Simulation summary

Al5N2P2Sb (R3m), +0.75% uniaxial strain along [11-20] | DFT-HSE06 | E_strain -0.166 meV/atom | uniaxial stress σ (positive in tension) 0.154 GPa
AlBrClI (P1) | r2SCAN0 (remark: doubtful: it includes the strain energy of another functional's geometry) | enthalpy of mixing ΔH_mix from the P1 end members AlClBr2 and AlClI2 8.602 meV/atom
Al2GaN4Sc (Cmmm), +2.4% uniaxial strain along [100], other dimensions held | HSE06+BSE | BSE refractive index at 589 nm 2.583
Cd2MgPbSe6Zn2 (Cm) | WC (remark: doubtful: it includes the strain energy of another functional's geometry) | enthalpy of mixing ΔH_mix from the Cm end members PbCd3Zn2Se6 and PbMg3Zn2Se6 0.853 meV/atom